Simulation summary

We ran DFT-PBEsol on Sr2ZrTiO6 in I4/m (remark: doubtful: the cell and its end members may not have kept one structure) and found that its energy relative to the composition-weighted average of SrTiO3 and SrZrO3 in their I4/mcm forms is 8.320 meV atom⁻¹.